DFT results

With hybrid DFT (HSE06), we obtain for vanadium at the B position in c-boron nitride (charge -1, spin 3/2, about C3v symmetry, nucleus: B with 4 N at 1.51 to 1.59 Å, 2.6 Å from the atom with the most spin, mean of 6 alike) a ¹¹B nuclear quadrupole coupling eQV_zz/h of -0.51 MHz, a ηQ of 0.89, a net unpaired spin inside the atomic Voronoi polyhedron of 0.018 electrons, a PAW-sphere s spin population of the atom of 0.003 electrons and a Np↑ − Np↓ in the atom's PAW sphere of 0.007 electrons.